DFT results

monoclinic AuAgNi2Se8 in C2/m was studied in DFT-r2SCAN, where its mean distance from the Ag site to its 4 nearest neighbours equals 2.559 Å. Within r²SCAN+D3(BJ), monoclinic C14H20AgF12N2O2 in P2/c is found to have a mean distance from the Ag site to its 4 nearest neighbours of 2.173 Å.